Compound, Case, Method, Closest nonbonded contact between adsorbate B and surface S [angstrom], Largest Δd(B-F) on adsorption [angstrom]
BF3 adsorbed on a free monolayer of WS2, "coverage 0.72 per nm², intact", r2SCAN+rVV10, 2.93, 0.004